DFT results

MACE-MPA-0+D3(BJ) (machine-learned potential) predicts that a neutral V_Sc center in hexagonal AlScIn2O6 (P-6m2) (40-atom host supercell, chemical potentials taken from the elemental phases) has a ΔEf of 12.41 eV.
r²SCAN predicts that a neutral As_i center in trigonal AlGaPAs (P3m1) (36-atom host supercell, chemical potentials taken from the elemental phases) has a ΔEf of 3.31 eV.
SevenNet-0 (machine-learned potential) gives a neutral Ga_Al center in tetragonal Al2GaYN4 (P-42m) (32-atom host supercell, chemical potentials taken from the elemental phases) a ΔEf of 1.70 eV.
GGA-PBE gives a neutral N interstitial in MgGeN2 (R3m) (28-atom cell, from the pure elements) (remark: doubtful: it includes the strain energy of another functional's geometry) a ΔEf of 3.32 eV.
SevenNet-l3i5 (machine-learned potential) predicts that a neutral Li_i center in trigonal AlGaN2 (P3m1) (36-atom host supercell, chemical potentials taken from the elemental phases) has a ΔEf of 1.61 eV.
r²SCAN gives a neutral V_Si center (next to 4 Sn) in rhombohedral Sn2GeSi5 (R3m) (32-atom host supercell, chemical potentials taken from the elemental phases) (remark: doubtful: it includes the strain energy of another functional's geometry) a ΔEf of 1.29 eV.
r²SCAN predicts that a neutral V_Ti center in tetragonal Nb2TaTiC4 (P4mm) (32-atom host supercell, chemical potentials taken from the elemental phases) has a ΔEf of 5.99 eV.
r²SCAN predicts that a neutral V_Al center (next to 10 Al, 1 Cu and 1 Ta) in triclinic Al10CuTa (P-1) (36-atom host supercell, chemical potentials taken from the elemental phases) (remark: doubtful: it includes the strain energy of another functional's geometry) has a ΔEf of 0.62 eV.
PET-OMat-S (machine-learned potential) predicts that a neutral V_Nb center in orthorhombic NbYB4 (Pmmm) (24-atom host supercell, chemical potentials taken from the elemental phases) has a ΔEf of 4.47 eV.
revPBE predicts that a neutral O_i center in cubic diiridium phosphide (Fm-3m) (in the phosphorus-rich limit, using a cell of 24 atoms) (remark: doubtful: it includes the strain energy of another functional's geometry) has a ΔEf of 1.72 eV.
optB88-vdW predicts that a neutral W_i center in hexagonal WNbS4 (P-6m2) (24-atom host supercell, chemical potentials taken from the elemental phases) (remark: doubtful: it includes the strain energy of another functional's geometry) has a ΔEf of 2.27 eV.
r²SCAN predicts that a neutral V_O center (3-fold site) in rhombohedral NbTaLiNaO6 (R3) (40-atom host supercell, chemical potentials taken from the elemental phases) (remark: doubtful: it includes the strain energy of another functional's geometry) has a ΔEf of 6.49 eV.
PET-OMat-S (machine-learned potential) gives a neutral Bi_i center in pyrite-type platinum dibismuthide (in the bismuth-rich limit, using a cell of 24 atoms) a ΔEf of 1.94 eV.
GGA-PBE predicts that a neutral Ge_Sc center (site 2 of 2) in tetragonal GeSc2Te4 (I-4m2) (35-atom host supercell, chemical potentials taken from the elemental phases) has a ΔEf of 3.19 eV.
optB86b-vdW predicts that a neutral V_Ga center (site 1 of 2) in hexagonal Ga2Li3Ag3 (P-6m2) (24-atom host supercell, chemical potentials taken from the elemental phases) (remark: doubtful: it includes the strain energy of another functional's geometry) has a ΔEf of 0.74 eV.
PET-OMat-S+D3(BJ) (machine-learned potential) gives a neutral V_Te center (site 1 of 4) in triclinic BiSb3Se2Te4 (P1) (30-atom host supercell, chemical potentials taken from the elemental phases) a ΔEf of 1.61 eV.
GGA-PBE predicts that a neutral V_Ti center in trigonal Al2Nb3TiC2 (P3m1) (32-atom host supercell, chemical potentials taken from the elemental phases) has a ΔEf of 4.81 eV.
r²SCAN predicts that a neutral Vac_O center (site 2 of 3) in monoclinic zinc metavanadate (C2) (36-atom host supercell, chemical potentials taken from the elemental phases) (remark: doubtful: it includes the strain energy of another functional's geometry) has a ΔEf of 3.82 eV.
vdW-DF-C09 gives a neutral W_Te center (site 3 of 6) in a sheet of Mo3WSe2Te6 (24-atom host supercell, chemical potentials taken from the elemental phases) (remark: doubtful: it includes the strain energy of another functional's geometry) a ΔEf of 3.98 eV.
r²SCAN gives a neutral H interstitial in In6P5As (C222) (24-atom cell, from the pure elements) a ΔEf of 1.84 eV.
PBE+D3 gives a neutral V_Te center (site 1 of 4) in trigonal Cd3MgTe4 (P3m1) (32-atom host supercell, chemical potentials taken from the elemental phases) (remark: doubtful: it includes the strain energy of another functional's geometry) a ΔEf of 2.81 eV.
PBE+D3(BJ) gives a neutral S vacancy (site 4 of 4) in PtSSe (P3m1) (36-atom cell, from the pure elements) a ΔEf of 2.08 eV.
GGA-PBEsol gives a neutral V_O center (next to 2 Nb and 1 Zr) in monoclinic Nb2ZrHfO8 (Pm) (24-atom host supercell, chemical potentials taken from the elemental phases) a ΔEf of 5.08 eV.
WC gives a neutral H_i center in rhombohedral WZr4C5 (R-3m) (30-atom host supercell, chemical potentials taken from the elemental phases) (remark: doubtful: it includes the strain energy of another functional's geometry) a ΔEf of 0.49 eV.